Calculated properties

HSE06 predicts that Zn3Ba2 in No. 166 has a ΔEf of -0.09 eV atom⁻¹. MACE-MPA-0 (machine-learned potential) predicts that Bi2SrBaO2Se3 in No. 8 has a ΔEf of -1.59 eV atom⁻¹. LDA predicts that WSi in No. 198 (remark: doubtful: it includes the strain energy of another functional's geometry) has a ΔEf of -0.25 eV atom⁻¹. PBEsol gives Mo2CGe in No. 160 a ΔEf of -0.12 eV atom⁻¹. r2SCAN predicts that ordered Zn0.75Cd0.25S0.25Se0.5Te0.25 in No. 1 has a ΔEf of -0.76 eV atom⁻¹. r²SCAN+D3(BJ) gives MgTaN2 in R-3m a ΔEf of -1.34 eV atom⁻¹. rMS-RPBEl predicts that AuPdPtMg in No. 47 has a ΔEf of -0.55 eV atom⁻¹. HSE06 gives TiCu4Te4 in No. 121 a ΔEf of -0.44 eV atom⁻¹. PBEsol predicts that SrZrO2Te in P4mm has a ΔEf of -2.63 eV atom⁻¹. r²SCAN+D3(BJ) gives Hf2ThO3I6 in Cm a ΔEf of -2.23 eV atom⁻¹. HSE06+D3(BJ) gives La4Se3OAt4 in No. 8 a ΔEf of -2.17 eV atom⁻¹. HSE06 gives AlCuMo6 in No. 200 a ΔEf of 0.01 eV atom⁻¹. MS0 predicts that Bi2Ba2O2Te3 in No. 12 (remark: doubtful: it includes the strain energy of another functional's geometry) has a ΔEf of -1.47 eV atom⁻¹. vdW-DF-cx predicts that Cu4AgRh in No. 216 has a ΔEf of 0.11 eV atom⁻¹. PET-MAD-S 1.6 (machine-learned potential) gives AuLaSb in No. 156 a ΔEf of -1.04 eV atom⁻¹. HSE06 gives InGaAlAs3 in Cm a ΔEf of -0.48 eV atom⁻¹. rMS-RPBEl predicts that ordered Mg0.25Zn0.75Se0.75Te0.25 in No. 38 has a ΔEf of -0.72 eV atom⁻¹. PBEsol predicts that Sn3AgAu4 in No. 25 has a ΔEf of -0.12 eV atom⁻¹. r²SCAN+D3(BJ) gives Ta2Ca2BaO8 in No. 160 (remark: doubtful: it includes the strain energy of another functional's geometry) a ΔEf of -3.16 eV atom⁻¹. BLYP predicts that Ag4PdSr in No. 216 has a ΔEf of -0.29 eV atom⁻¹. MS1 predicts that Mg2Ta2O7 in Fd-3m has a ΔEf of -2.74 eV atom⁻¹. PET-MAD-S 1.6 (machine-learned potential) gives VLi3S2Se2 in No. 35 a ΔEf of -1.21 eV atom⁻¹. LDA gives Zr2B in No. 166 a ΔEf of -0.51 eV atom⁻¹. HSE06 gives NiTe2 in No. 205 (remark: doubtful: it includes the strain energy of another functional's geometry) a ΔEf of -0.20 eV atom⁻¹. Experiment gives NiTe2 (P-3m1) a formation enthalpy of -21 kcal/mol (298 K).